Compound	Symmetry	Functional	Result
GaSn2Br5	P2_1/c, #14	HSE06	theoretical minimum direct band gap 2.55 eV
K2ZnCH6	Pnma, #62	HSE06	theoretical minimum direct band gap 5.44 eV
Sr2SF2	P-3m1, #164	HSE06	theoretical minimum direct band gap 4.72 eV
Cd3IBr5	Cm, #8	HSE06+D3	theoretical minimum direct band gap 3.88 eV; ρ 5.43 g/cm³; decomposition energy ΔEd (compound minus competing phases) 6 meV atom⁻¹